crystal	system	method	remark	result
MoI4 → SiCl4 → H2 thermal ALD cycle for MoSi2 on Si-terminated hex-MoSi2(10-11)	doses: 10 Pa for 2 s then 100 Pa for 10 s then 100 Pa for 10 s, with 5 s purges	a mean-field microkinetic model on RPBE//rev-vdW-DF2 (worse than guessing on published processes)	this model missed its lab check; growth from the precursor alone may be false; saturation is unsure, as dense layers rebuild the surface; no growth of MoSi2; that may be false, as this functional puts deposition too far uphill	net growth per cycle of molybdenum at a deposition temperature of 100 °C 0.038 atoms/nm²; net growth per cycle of silicon at a deposition temperature of 100 °C 0.020 atoms/nm²
F-adsorbed Rh(111) (θ = 24.1 F/nm², initially adsorbate-free surface)	0.75 nm² cell	r2SCAN+rVV10	a rebuilt layer, which a real surface needn't reach; from a provisional projection; r2SCAN+rVV10's magnetism here may be an artefact	average ICOHP of the intact Rh–Rh back bonds before surface modification, for a lifted surface Rh that binds 6 added F -1.31 eV; modified-surface mean ICOHP for the intact backbonds to Rh at a lifted surface Rh atom that binds 6 of the introduced F atoms -0.04 eV
reaction Ni(CH2CHCH2)(Cp)* → Ni(CH2CCH2)(Cp)* + H* on Ni-terminated δ-Ni2Si(100) (axes b < a < c) precovered with 4.8 I per nm²	1.05 nm² cell	rev-vdW-DF2	the barrier may be too high, as the path starts above the reactants' lowest state; the layer rearranges into a higher form than its reference, and a lower one may exist; a lower path may have been missed	breaking C-H bond distance at the TS 1.86 Å; imaginary frequency of the transition state (magnitude, rigid slab) 649 cm⁻¹; net Bader charge of the adsorbate at the transition state -0.05 e; ZPE correction to Ea,fwd -0.18 eV
a 4-atom Ag cluster on α-cristobalite SiO2(101) with 2.4 OSiMe3 and 2.4 OH per nm²	lowest form found, unreacted with the surface	rev-vdW-DF2	the same calculation in r2SCAN+rVV10 missed its lab check; may include a change of the surface itself; an atom lies within the surface; a cluster changed between flat and heaped in this method; the flat form isn't level	ΔE per atom relative to bulk metal 1.35 eV; Eb/n relative to isolated gas-phase atoms (positive = bound) 1.41 eV; dissociation energy into adsorbed 2-atom and 2-atom clusters 0.80 eV
an NbOI2-type monolayer of NbOClBr (Cl and Br on alternate bridges, with the metals paired across Cl)	uniform polarization reversal at fixed lattice, s is the path length over all atoms	r2SCAN+rVV10	not checked against measurements	energy relative to the start at s = 0.04 Å 2.2 meV per 8-atom cell; energy relative to the start at s = 0.09 Å 11.7 meV per 8-atom cell; energy relative to the start at s = 0.14 Å 18.3 meV per 8-atom cell; energy relative to the start at s = 0.2 Å 11.4 meV per 8-atom cell; energy relative to the start at s = 0.25 Å 8.5 meV per 8-atom cell
m-ZrO2	Y atom occupying a Zr lattice site complexed with a F atom occupying an O lattice site, charge -1, spin 1/2, on the O site with 3 Zr at a mean 2.09 Å, about C1 symmetry, nucleus: Zr with 7 O at 2.05 to 2.30 Å, 3.31 Å from the atom with the most spin	DD-PBE0 on HSE06 geometries	hardly checked against measurements for such a metal; the orbital term is left out, and may be large; the isotropic part lacks core polarization	anisotropic component (A∥ − A_iso)/2 of the ⁹¹Zr hyperfine tensor -1.91 MHz
amorphous phase of GeSe2	one triplet O2 molecule, at one cell's bottleneck, in a ring of 10 Ge and 10 Se atoms, centred 2.5 Å from the nearest atom of the undisturbed glass, closest contact O to Se 2.89 Å	PBE0-D3(BJ) on r2SCAN+rVV10 geometries	not checked against measurements; a learned potential made the glass; the search can miss sites where the gas takes an electron or reacts; the top is approximate, as no saddle converged	activation energy of permeability (peak of the lowest-barrier path across the glass, gas-phase reference) 0.34 eV; diffusion activation energy ED (maximum along the most favourable pathway through the glass, measured from the most stable site) 0.51 eV
the gas-phase ligand exchange Ti(CH3)Cl3 + SiH(CH3)3 → TiH(CH3)Cl2 + SiCl(CH3)3	-	ωB97X-D3(BJ)	-	Ti–Cl bond distance (reacting bond, first reactant) 2.17 Å; Ti-Cl Mayer BO (reacting bond, reactant 1) 1.15; Hirshfeld charge of Ti in the first reactant 0.45 e; length of the silicon–hydrogen bond that reacts in the second reactant 1.49 Å; Mayer bond order of the second reactant's reacting silicon–hydrogen bond 0.94; charge on the silicon centre in the second reactant by Hirshfeld partitioning 0.36 e
m-HfO2	In atom occupying a Hf lattice site complexed with an In atom occupying a Hf lattice site, charge -1, spin 1/2, about C1 symmetry, nucleus: O with 2 Hf at 2.01 to 2.04 Å and 1 In at 2.22 Å, 2.74 Å from the atom with the most spin	r2SCAN on HSE06 geometries	this charge is never the stable one	¹⁷O CQ 0.77 MHz; local spin population from Voronoi analysis 0.063 electrons
In-Ga-Zn oxide (amorphous, 10:1:1 metal atomic ratio)	O atom (neighbours Ga at 1.84 Å (which has 4 O), Zn at 1.87 Å (4 O), In at 2.12 Å (5 O); 3.0 Å from the defect) at interstitial H (charge -1; as H on metal; nearest metals In at 1.8 Å, In at 2.8 Å, Zn at 2.9 Å, Ga at 3.2 Å and In at 3.2 Å)	HSE06 ΔSCF on r2SCAN geometries	not checked against measurements; a learned potential made the glass; usually not the lowest form at this charge; includes a lasting rearrangement of the glass; without the cell's charged background, about 0.2 eV higher per unit of positive charge	O 1s core-level shift (CLS) from the mean O binding energy in the pristine film -0.03 eV
hydroxylated wurtzite ZnO(0001) (5.6 bridging OH/nm²)	surface Zn atom (bonded to 3 O, and to O of the adsorbate; 1.3 Å below the adsorbate-free surface's top heavy atom) beside the adsorbed product of the step O-SnMe3* + H2O → O-SnMe2(OH)* + CH4 (earlier: SnMe4 binds at O-H and loses Me as CH4), coverage 0.92 per nm²	PBEsol ΔSCF on r2SCAN+rVV10 geometries	its lab check passed, but had no case like this; the slab has an unscreened polarization field; the slab's own field lowers the top's lines by roughly 0.2 eV against the substrate's; its calibration, in a metal, may not carry over; the product may have lower forms	Zn 2p3/2 core-level binding energy (CLBE, from the surface's pre-adsorption vacuum level, aligned to one measured peak) 1024.13 eV
the reaction AlF* + H* → Al* + HF* on Al-terminated NiAl(100)	-	harmonic transition-state theory on RPBE//rev-vdW-DF2	freeing the products takes more than this barrier; a much lower path may exist; probably too high; only an estimate, as no saddle converged; a reactant or product has no intact minimum	log10 of the forward rate constant in s⁻¹ at 200 °C, per site at unit coverages -11.3; log10 of the forward rate constant in s⁻¹ at 300 °C, per site at unit coverages -7.0; log10 of the forward rate constant in s⁻¹ at 400 °C, per site at unit coverages -4.0